detailed balance with unit sticking on optB88-vdW//rev-vdW-DF2 run on (CH3)3CNH2 adsorbed on Mo(321) (remark: the same calculation in rev-vdW-DF2 missed its lab check on binding energies) finished: lg(k_des/s⁻¹) at T = 200 °C = 1.2, lg(k_des/s⁻¹) at T = 300 °C = 4.0, lg(k_des/s⁻¹) at T = 400 °C = 5.9
optB88-vdW//rev-vdW-DF2 run on the reaction Hhfac* → hfac* + H* on Ir(211), Hhfac: hexafluoroacetylacetone (enol), hfac: hexafluoroacetylacetonate (remark: not checked against measurements) finished: reaction energy relative to isolated adsorbed species, without coadsorbate interactions = -0.39 eV
r2SCAN-D4//ωB97X-D3(BJ) run on gaseous EtCOMe, name: 2-butanone (remark: this method's mean absolute error is over its lab check's limit) finished: first vertical ionization energy = 9.27 eV
r2SCAN + Boltzmann transport run on C15 MgCu2 (remark: this method missed its lab check) finished: phonon-limited electron mean free path at 295 K, calculated as ρλ divided by the phonon-limited resistivity = 17.8 nm, λe (current-weighted, T = 295 K) = 19.6 nm